| compound | space group | case | observed | functional | remark | result |
|---|---|---|---|---|---|---|
| IrO2 | P42/mnm | - | - | the Boltzmann equation for a metal (on r2SCAN's electron-phonon coupling, with PBEsol's spin-orbit correction) | - | electron mean free path λ at 300 K (r2SCAN, with any SOC correction) 11.8 nm; phonon-limited electrical resistivity at 300 K (r2SCAN, including any spin-orbit correction) 13.25 micro-ohm cm; r2SCAN resistivity of a square wire of width 8 nm at 300 K, including any spin-orbit correction 24.2 micro-ohm cm; electron transport relaxation time τtr at 300 K (Drude model, r2SCAN, incl. any SOC correction) 33.6 fs; resistivity anisotropy ρ_max/ρ_min 1.63; lowest principal resistivity ρ_min at 300 K (phonon scattering only) 11.53 micro-ohm cm |
| ErAsTe | Pnma, #62 | - | - | rev-vdW-DF2 | 4f moments left out | magnetic moment per atom 0.00 μB/atom |
| Li3V2(HPO4)2(PO4)2 | P1 | - | - | r2SCAN+U | - | E_f -2.40 eV per atom |
| KAgNb4P2S20 | P1, #1 | - | - | HSEsol | - | high-frequency relative permittivity 5.18; frequency of the lowest Γ-point optical mode 27 cm⁻¹; frequency of the highest optical mode at the Γ point (LO–TO splitting included) 641 cm⁻¹ |
| BaPtSi | P2_13, #198 | - | - | r2SCAN, with independent particles | - | extinction coefficient κ of the film at a wavelength of 365 nm 2.14; real part of the film's complex refractive index at 365 nm 2.01 |
| NaCdCl3 | Pnma | - | - | r2SCAN+rVV10 | - | theoretical electronic band gap 3.68 eV |
| aluminum monosulfide | R3m, #160 | - | - | HSE06+D3 | - | theoretical Eg (direct) 3.27 eV; crystallographic density Dx 2.35 g/cm3; decomposition energy (negative if stable) 77 meV per atom |
| Mg5(PO4)3F | P6_3/m, #176 | - | - | G0W0 from r2SCAN | - | theoretical G0W0+SOC direct band gap 9.15 eV; theoretical ΔEg (direct minus fundamental, SOC-corrected G0W0) 0.12 eV |
| chalcopyrite zinc germanium phosphide | - | - | - | a thermal average over PBEsol's bands (fitted to HSE06's, with spin-orbit coupling) | - | valence-band conductivity effective mass based on HSE06 bands 0.440 m₀ |
| CaCuAs2 | Pnma | - | - | r2SCAN | - | E_f -0.68 eV per atom |
| CNI | R3m, #160 | - | formation enthalpy = 166.1 kJ/mol (298.15 K) | HSE06+D3 | - | E_f 0.61 eV per atom |
| NdCu4Be | P-6m2 | - | - | r2SCAN | - | crystallographic density Dx 7.73 g/cm3; decomposition energy (negative if stable) 46 meV per atom; DOS(EF) 0.62 per eV per atom |
| ordered Cd0.8Zn0.2Te | R3m, #160 | - | - | r2SCAN with the gap of HSE06, with independent particles | - | maximum principal index of refraction at λ = 1550 nm 2.74 |
| CuGeAsS | Pmn2_1, #31 | temperature: 300 | - | HSE06 | - | lattice thermal conductivity (LTC) along the highest-LTC direction, HSE06-BTE, 300 K 9.56 W/(m·K); Tr(κL)/3 of the isotope-pure crystal at 300 K from the phonon Boltzmann equation with HSE06 8.37 W/(m·K); Γ_4ph/Γ_total of heat-carrying modes (300 K, BTE, HSE06) 12.7 %; cutoff MFP giving half of the total lattice thermal conductivity at 300 K by the BTE with the HSE06 hybrid functional 156.7 nm; a-axis lattice thermal conductivity at 300 K (BTE, HSE06) 9.56 W/(m·K); bb component of the lattice thermal conductivity tensor at 300 K (BTE with HSE06 force constants) 7.09 W/(m·K) |
| Fe3CrV4O16 | P2/m, #10 | double counting: following, bands: pbesol, kelvin: 600, wavelength: 633 | - | PBEsol+DMFT at 600 K with no U on the anions | - | reflectivity at 633 nm (DMFT) 20 %; α_DMFT(λ = 633 nm) 3.1 per μm; DMFT absorption onset (α = 5 μm⁻¹) in the insulating state 2.4 eV; DMFT solar absorptance of an insulating film 200 nm thick 33 % |
| HfSb | P6_3/mmc, #194 | - | - | r2SCAN | - | crystallographic density Dx 10.28 g/cm3; decomposition energy (negative if stable) 77 meV per atom; cohesion energy 5.00 eV per atom; DOS(EF) 0.36 per eV per atom |
| AgInSiS4(100) surface | I-4, #82 | - | - | r2SCAN+rVV10 | - | valence band maximum below the vacuum level 6.58 eV |
| BeCdSi2As4 | I-4, #82 | - | - | r2SCAN | - | crystallographic density Dx 4.64 g/cm3; decomposition energy (negative if stable) 43 meV per atom; cohesion energy 3.41 eV per atom |
| Al2SiTe | I-42d, #122 | - | - | HSE06+D3 | - | theoretical Eg (direct) 1.51 eV; bandgap calculated with spin–orbit coupling (SOC) 1.39 eV; crystallographic density Dx 3.43 g/cm3; decomposition energy (negative if stable) 70 meV per atom |
| bismuth oxysulfide | I4/mmm, #139 | - | - | r2SCAN | - | crystallographic density Dx 9.03 g/cm3; decomposition energy (negative if stable) -25 meV per atom; cohesion energy 3.68 eV per atom |
| MnFe5Al6 | Cmmm, #65 | - | - | PBEsol | - | average phonon-limited current spin polarization 19 %; max. current spin polarization P_max over all directions (e–ph scattering only) 24 %; abs(mean current spin polarization), e–ph scattering only 19 %; lowest principal resistivity ρ_min at 300 K (phonon scattering only) 31.63 micro-ohm cm |
| mullite-type Bi2Fe4O9 | - | - | density = 6.51 g/cm³ (orthorhombic, ceramic) | r2SCAN+U | - | crystallographic density Dx 6.35 g/cm3; decomposition energy (negative if stable) 0 meV per atom |
| Cd2Sn2Sb3As | C2, #5 | - | - | HSE06 | - | theoretical Eg (direct) 0.16 eV; bandgap calculated with spin–orbit coupling (SOC) 0.00 eV |
| Na2NbF6 | P4_2/mnm, #136 | - | - | r2SCAN | - | theoretical electronic band gap 0.88 eV |
| MgMnTi2O6 | R3, #146 | - | - | r2SCAN+U | - | shear modulus of elasticity 83 GPa; tensile modulus 215 GPa |
| ordered In0.5Al0.5Sb | P-4m2, #115 | - | - | HSE06 | - | theoretical Eg (direct) 1.27 eV; bandgap calculated with spin–orbit coupling (SOC) 1.03 eV |
| C14 Laves phase MgZn2 | - | - | - | r2SCAN+rVV10 | - | ħω_p,a 5.28 eV; ħω_p,b 5.28 eV; Drude plasma frequency for E ∥ c 5.33 eV; highest Drude plasma frequency along any direction 5.33 eV |
| ScNi4P2(211) surface | P4_2/mnm, #136 | spin-unpolarized | - | r2SCAN | - | E_vac − EF 4.51 eV |
| K2Pt3SnSe6 | P-3m1, #164 | - | - | HSE06 | - | theoretical electronic band gap 1.99 eV |
| Sc5SbSe5 | C2/m, #12 | - | - | Ziman's formula (on r2SCAN's electron-phonon coupling, with PBEsol's spin-orbit correction) | - | (1/ρ)(dρ/dT) of the phonon-limited resistivity at 300 K in r2SCAN with any SOC correction 0.370 % per K |
| CaAl2P2 | P6_3/mmc, #194 | - | - | G0W0 from r2SCAN | - | theoretical G0W0+SOC direct band gap 2.73 eV; theoretical ΔEg (direct minus fundamental, SOC-corrected G0W0) 1.50 eV |
| SnO | Pca21 | - | SnO (P4/nmm): cohesive energy = 837.1 kJ/mol (enthalpy of atomisation at 298.15 K); SnO (tetragonal, P4/nmm): density = 6.45 g/cm³ (298 K) | r2SCAN+rVV10 | - | crystallographic density Dx 5.88 g/cm3; decomposition energy (negative if stable) 59 meV per atom; cohesion energy 4.56 eV per atom |